According to DFT (r2SCAN), GeO2 in No. 9 has a NLO coefficient d_powder of 1.31 pm/V, a maximum SHG coefficient d for parallel pump and harmonic polarizations of 1.96 pm/V and a Miller δ of 0.313 pm/V.